First-principles data

| Formula | Space group | System | Theory | Remark | Density of states within about 0.2 eV of the Fermi level [states/eV per atom] |
|---|---|---|---|---|---|
| C2 Cr1 Mo3 N2(11-20) | P-3m1, no. 164 | 7.1 Å slab | DFT-LDA | doubtful | 0.656 |